First-principles data

We ran one-shot HSE06 on r2SCAN+rVV10 orbitals and geometries on a free-standing (-111) film of 6 cation layers cut from monoclinic (P21/c) HfO2 (bare, doped with 2 Dy for Hf and 1 O vacancy per 44 Å² cell, dopants in the outermost cation layer) (remark: the same calculation in r2SCAN+rVV10 missed its lab check) and found that its segregation energy from the film's middle (negative if favorable) is -1.136 eV per Dy.